Computed values

| formula | symmetry | case | theory | calculated band gap [eV] |
|---|---|---|---|---|
| AlO | Immm | on the lattice of GaO | DSH | 4.10 |
| Al2GaP2Sb | I-4m2 | -2.4% uniaxial strain along [001] | r2SCAN | 1.20 |